Simulation summary

Task: estimate the GGA-PBEsol result for substitutional In on the Hf site in HfSnO₄ in P4̄2₁m (1/4 substitution).
Answer: calculated maximum gap around the Fermi energy 2.392 eV and calculated ε(lowest unoccupied) − ε(highest occupied) 0.000 eV

Q: What does GGA-PBE give for Si₂GeO₆ in C2?
A: The static ε_r is 5.1.

Q: What does DFT-LDA give for neutral Li at an interstitial site in diamond (C) (32-atom supercell, elemental reference states) (remark: doubtful: it includes the strain energy of another functional's geometry)?
A: The E_form is 7.85 eV.

Q: What does PW91 give for the (001) surface of ZrTiSiGe in P21/m (13.6 Å film)?
A: The density of states N(E) averaged over approximately E_F ± 0.2 eV is 0.692 states/eV per atom.

Q: What does r²SCAN give for a neutral native Zr interstitial in HfZrO₄ in I4₁/a (24 atoms/cell)?
A: The largest host-atom relaxation distance is 0.230 Å.

Task: estimate the rVV10 result for the neutral Sn vacancy in SnO in Pmn2₁ (+2.4% biaxial strain in the (010) plane, 32-atom supercell).
Answer: average outward displacement of the defect's nearest neighbors 0.372 Å and largest host-atom relaxation distance 0.635 Å

Task: estimate the PET-OMat-S (machine-learned potential) result for a (101̄0)-oriented wurtzite BP surface (film thickness 11.0 Å).
Answer: surface energy γ 1.56 J m⁻²

Task: estimate the PBEsol+D3 result for a (101̄0)-oriented 4H-ZnS surface (film thickness 6.7 Å).
Answer: conduction band minimum below the vacuum level 3.67 eV
Experiment gives ZnS (cubic, F-43m) an electron affinity of 3.9 eV (298 K).

Q: What does GGA-PBEsol give for a (010)-oriented GeSiO₄ surface in Cmmm (film thickness 6.1 Å)?
A: The conduction band minimum below the vacuum level is 5.59 eV.

Task: estimate the r²SCAN result for the neutral Hf vacancy (site 1 of 2) in HfTaN₂ in Amm2 (36 atoms/cell).
Answer: density of states N(E) averaged over approximately E_F ± 0.4 eV 0.303 states/eV per atom

Q: What does MACE-MPA-0 (machine-learned potential) give for a (010)-oriented delta-ZnCl₂ surface (film thickness 7.8 Å)?
A: The surface energy γ is 0.18 J m⁻².

Q: What does GGA-PBE give for a nanosheet of Zr₈N₈Cl₆IBr (remark: doubtful)?
A: The VBM depth below vacuum is 6.57 eV.